r²SCAN+U gives FeIr₃O₆ (R3, No. 146) a net magnetic moment of 0.00 μB/atom.

G0W0 with spin-orbit coupling predicts that Ra4ZrTi2SnO12 (R3m) has a calculated band gap of 4.19 eV.